Calculated properties

| compound | space group | case | observed | functional | electron affinity [eV] |
|---|---|---|---|---|---|
| (11-20) hexagonal O3W surface | P6/mmm, no. 191 | 8.7 Å thin film | O3W (P21/c): electron affinity = 6.4 eV | r²SCAN | 6.14 |
| (010) Mg5O6Zn surface | Cmmm, no. 65 | 6.3 Å thin film | - | HSE06 | 1.73 |
| orthorhombic MgSiN2 | Pna21 | (010) surface, 12.9 Å film | - | AM05 | 2.16 |
| GeO | - | sheet | - | BLYP | 2.60 |